Computed values

rhombohedral Ba3LaTa3O12 [R3m]
functional: r2SCAN
nearest neighbours (Ta–O): 1.87 Å
nearest neighbours (La–O): 2.44 Å
nearest neighbours (Ba–O): 2.70 Å